Compound, Space group, Case, Method, Remark, Result
cubic STO, -, -, DFT (PBEsol), doubtful, hole effective mass (harmonic mean over directions) 1.115 mₑ
LaGaO3 (lanthanum gallate), Imma, -, DFT (PBE), doubtful, hole effective mass (harmonic mean over directions) 1.536 mₑ
ordered In0.5Ga0.5N, Cm, -1.5% axial strain in the [010] direction, GLLB-SC, -, hole effective mass (harmonic mean over directions) 0.345 mₑ
ordered Al0.5In1.5O3, R3, -, WC, doubtful, hole effective mass (harmonic mean over directions) 1.670 mₑ
CsCdF2I, Pmmm, using the CsPbF2I cell parameters, DFT (PBE), doubtful, hole effective mass (harmonic mean over directions) 1.520 mₑ
SnGeSi2O8, Imm2, +0.5% axial strain in the [010] direction, DFT (PBEsol), -, hole effective mass (harmonic mean over directions) 1.339 mₑ; strain energy 0.248 meV atom⁻¹; uniaxial tensile stress (negative in compression) 2.063 GPa
CuBiF4, R-3m, at 2.5 GPa, r2SCAN meta-GGA, doubtful, hole effective mass (harmonic mean over directions) 6.201 mₑ
PbSrHf2O6, Pmm2, -, WC, doubtful, hole effective mass (harmonic mean over directions) 1.768 mₑ
MgIn2HfO6, P-3m1, +2.25% uniaxial strain along [11-20], DFT (PBEsol), doubtful, hole effective mass (harmonic mean over directions) 1.787 mₑ
Pb2O3 (lead sesquioxide), P2_1/c, +2.4% axial strain in the [100] direction, DFT (PBEsol), -, hole effective mass (harmonic mean over directions) 2.757 mₑ; strain energy 2.847 meV atom⁻¹; uniaxial tensile stress (negative in compression) 2.559 GPa
Mg3CdS4, P-43m, "-4.5% biaxial strain in the (111) plane, other dimensions held", DFT (PBEsol), -, hole effective mass (harmonic mean over directions) 0.596 mₑ; strain energy 43.85 meV atom⁻¹; average in-plane stress (tensile positive) -7.199 GPa
K2MnF4, I4/mmm, -, DFT (PBEsol), doubtful, hole effective mass (harmonic mean over directions) 6.449 mₑ
LaNbO4 (lanthanum niobate), Pmn2_1, -, DFT (PBEsol), doubtful, hole effective mass (harmonic mean over directions) 3.200 mₑ
ordered Sn0.5Si0.5O2, Pc, -, r2SCAN meta-GGA, doubtful, hole effective mass (harmonic mean over directions) 5.384 mₑ
ordered GaSe0.5S0.5, -, "2D form, biaxially strained in plane by +2%", r2SCAN meta-GGA, doubtful, hole effective mass (harmonic mean over directions) 2.595 mₑ
Y2Cl3 (yttrium sesquichloride), C2/m, (001) in-plane biaxial strain of +1.2%, AM05, doubtful, hole effective mass (harmonic mean over directions) 3.461 mₑ
Ga4TeSe2S, P3m1, P3m1 atomic arrangement with 25% mixed pairs, PBE+D3(BJ), -, hole effective mass (harmonic mean over directions) 0.273 mₑ; total energy with respect to the P3m1 configuration with 0% unlike-atom pairs 0.673 meV atom⁻¹
Mg2ZrSnO6, Fm-3m, -, r2SCAN meta-GGA, doubtful, hole effective mass (harmonic mean over directions) 1.487 mₑ
cubic LAO, Pm-3m, -, r2SCAN+rVV10, doubtful, hole effective mass (harmonic mean over directions) 0.901 mₑ
CdPtH6, R-3, at 3 GPa, DFT-LDA, -, hole effective mass (harmonic mean over directions) 0.461 mₑ
ordered In0.25Ga0.75N, P3m1, -3% axial strain in the [0001] direction, DFT (PBEsol), -, hole effective mass (harmonic mean over directions) 0.438 mₑ; strain energy 11.02 meV atom⁻¹; uniaxial tensile stress (negative in compression) -8.968 GPa
K2Se3 (potassium triselenide), Cmc2_1, -, PBE+D3(BJ), -, hole effective mass (harmonic mean over directions) 1.089 mₑ
MoTe4Br, P-1, -, PBE+D3(BJ), doubtful, hole effective mass (harmonic mean over directions) 0.743 mₑ
ordered GeS0.125Se0.875, Pm, -, r2SCAN+rVV10, -, hole effective mass (harmonic mean over directions) 0.405 mₑ